Computed values

At the r²SCAN ΔSCF level, an Al-on-Zr substitution next to H in an interstitial position (Al(Zr)–H(i)) in monoclinic ZrO2 (charge 0, atom: O with 3 Zr at 2.06 to 2.13 Å, 2.9 Å from the defect) (remark: such values missed their lab check) shows a ΔE_B(O 1s) relative to the same site in the perfect lattice of -0.57 eV, an O 1s XPS chemical shift vs. the mean of all oxygen sites in the defect-free crystal of -0.35 eV, an O 1s initial-state CLS vs. the equivalent site in defect-free bulk of -0.59 eV and a final-state relaxation contribution to the O 1s BE shift from the perfect-lattice value at the same site of 0.02 eV.
According to HSE06 ΔSCF on r²SCAN geometries, a F-on-O substitution next to a Mg-on-In substitution (F(O)–Mg(In)) in bixbyite In2O3 (charge 0, on the In site with 6 O at 2.18 Å, atom: O with 1 Mg at 2.06 Å and 3 In at 2.11 to 2.21 Å, 2.1 Å from the defect) (remark: such values missed their lab check) has an O 1s BE shift vs. pristine crystal of -0.37 eV.
At the HSE06 ΔSCF level, an O atom (bonded to 1 Al at 1.73 Å and 2 In at 2.16 to 2.23 Å; 0.2 Å into the amorphous Al2O3 from the interface) in a stack of amorphous-Al2O3/bixbyite-In2O3(001) stack (remark: atoms' shifts narrowly missed their lab check; one small model of the interface; includes this model's interface dipole) shows a core-level O 1s binding-energy shift (relative to the mean line inside the bixbyite In2O3) of -0.25 eV.
According to LAK ΔSCF on r²SCAN geometries, an O atom (bonded to 1 Al at 1.81 Å and 2 Mo at 1.97 to 2.06 Å; 2.5 Å from the defect's centre; 1.3 Å outside the electrode's outer plane) at a Mo vacancy (0.3 Å outside the electrode's outer plane) in a stack of Mo(110)/amorphous Al2O3/Mo(110) with an excess of 6.2 O atoms nm⁻² (remark: atoms' shifts narrowly missed their lab check; one small model of the interface; the stack has a lower, rebuilt form) has an O 1s CLS vs. the same atom with the defect absent of -0.67 eV.
According to r²SCAN ΔSCF, an O atom (of a hydroxyl; neighbours Ga at 1.95 Å (which has 4 O), In at 2.24 Å (6 O), In at 2.57 Å (5 O); H at 0.969 Å; 0.97 Å from the defect) at interstitial H (charge +1; as a hydroxyl; nearest metals Ga at 2.5 Å, In at 2.6 Å, In at 2.8 Å, Zn at 2.8 Å and Ga at 2.8 Å) in non-crystalline InGaZnO4 (remark: a learned potential made the glass; without the cell's charged background, about 0.2 eV higher per unit of positive charge) has an O 1s core-level binding energy shift relative to the O average in the defect-free film of 1.87 eV.
According to HSE06 ΔSCF, an O atom (bonded to 2 Si at 1.59 to 1.62 Å with an angle of 133°; 4.9 Å from the defect's centre; 4.7 Å into the amorphous SiO2 from the interface) at an O vacancy (charge 0; 4.4 Å into the amorphous SiO2 from the interface) in a stack of a-SiO2/a-InGaZnO4 stack (model 2) (remark: atoms' shifts narrowly missed their lab check; one small model of the interface; includes this model's interface dipole) has an oxygen 1s binding energy minus its average over the interior of the amorphous InGaZnO4 lacking the defect of 2.04 eV.
According to r²SCAN ΔSCF, a Ge-on-Y substitution (Ge(Y)) in cubic Y2O3 (charge -1, on the Y site with 6 O at 2.28 Å, atom: O with 3 Y at 2.15 to 2.26 Å, 2.9 Å from the defect) (remark: such values missed their lab check) has an O 1s BE shift vs. pristine crystal of -1.05 eV, an O 1s initial-state CLS vs. defect-free bulk of -0.89 eV and a final-state term of the O 1s CLS (referenced to the defect-free bulk) of -0.16 eV.
According to PBEsol ΔSCF on r²SCAN+rVV10 geometries, an O atom (in CO; bonded to C) of reacted Cr(CO)6 (split into C5CrO5 (on Ni and Si) and CO (on Ni)) on bare Pnma-NiSi(010) (shortest cell edge along b) (surface concentration Γ = 0.89 nm⁻²) (remark: not checked against measurements; the thin slab distorts; the surface is metastable, as it has a lower form; other products may be lower) has a ΔBE(O 1s) vs. O bonded to C in Cr(CO)6(g) (adsorbate-free surface work function Φ added) of -2.48 eV.